Task: estimate the PET-OMat-S (machine-learned potential) result for a 2D slab of ordered W$_{0.5}$Mo$_{0.5}$S$_2$ (+3% uniaxial strain in its plane, at right angles to a shortest lattice vector) (remark: without LO-TO splitting).
Answer: highest optical phonon frequency at Γ 442 cm⁻¹

Task: estimate the HSE06 result for Sr$_2$ZrTiO$_6$ (space group P4/mmm).
Answer: calculated bandgap energy 3.87 eV